Calculated properties

At the PBEsol + defect scattering theory level, interstitial N next to a Rh-site vacancy (N_{i}–V_{Rh}) in Rh2Si [Pnma, No. 62] (vacancy at the Rh 4c site, NN shell Si at 2.47 Å) (remark: not checked against measurements) shows a direction-averaged residual resistivity per atomic percent in the dilute limit of 51.2 μΩ cm per at.%.

At the r2SCAN level, the recoil ejection of SiF3 from the surface of (110) face of silicon with every top atom singly terminated by hydrogen and a subsequent HF loading of 3.2 nm⁻² (center-of-mass impulse on SiF3 along the outward normal, with its Si atom 0.97 Å below the highest atom and 1 Si-Si bond to the substrate, cell area 1.25 nm², T = 0 K) shows a length of its Si-Si bond to the surface (before the kick) of 2.33 Å, a mean internal Si-F bond length of the group before the kick of 1.59 Å and a group Bader charge q_Bader before recoil of -0.38 e.

At the HSE06 + a hydrogenic model with r2SCAN's band mass level, a Be substitutional on Ga (BeGa) in GaP (remark: not checked against measurements) shows an acceptor level (0/−1) above E_v of 0.06 eV and an acceptor level (0/−1) below E_c of 2.20 eV. Measurements on GaP (F-43m) find a defect level above the valence band of 0.056 eV (for Be, acceptor). Measurements on GaP (zincblende, F-43m) find a defect level above the valence band of 0.0566 eV (for Be, shallow acceptor, Ga site).

According to r2SCAN, a La substitutional on Hf next to a N substitutional on O (LaHf–NO) in HfO2 [Pca2_1, No. 29] (charge +1, at a 3-fold site of O, C1 symmetry, atom: the defect's N, with 1 O, 3 Hf and 1 La as neighbours) has a largest eigenvalue of the on-site force-constant matrix (all other atoms held fixed) of 31.3 eV/Å², an on-site IFC (intermediate axis, other atoms fixed) of 19.0 eV/Å² and an on-site force constant along the softest direction (all other atoms fixed) of 6.26 eV/Å².